Computed values

[HSEsol] Tl2ClBr (P4mm): theoretical energy gap = 2.66 eV